Simulation summary

compound	space group	case	functional	remark	result
C on Si's site near the interface of SiO2 on 4H-SiC(1-100)	-	0.3 Å into the amorphous SiO2 from interface 1, at a site bonded to 1 C + 3 O	DFT-HSE06	one site in one model; involves a charge that breaks a bond of the interface's own; this method missed its lab check	effective correlation energy U_eff at charge state 0 4.52 eV
zirconium carbide	Fm-3m	point defect Cr_i	PBEsol on r2SCAN geometries	not checked against measurements	solution energy of Cr relative to bulk Cr 6.16 eV